{"compound": "2H-PbI2", "system": "two-dimensional (2D) nanosheet, 1L nanosheet", "method": "PBE+D3(BJ)", "mean NN distance [Å]": 3.245, "z_max − z_min of the atomic positions [Å]": 3.813, "lattice parameter a [Å]": 4.548}